Y7Pt3 (P63mc) / r2SCAN / net magnetic moment: 0.25 μB/atom
Ba$_4$BeHgAs$_4$ (C2/m) / r²SCAN+rVV10 / net magnetic moment: 0.00 μB/atom
chalcopyrite ZnSiN$_2$ / r²SCAN+rVV10 / volume: 10.2 Å³/atom
LiOsO$_3$ (R$\bar{3}$) / r2SCAN / formation energy: -1.42 eV/atom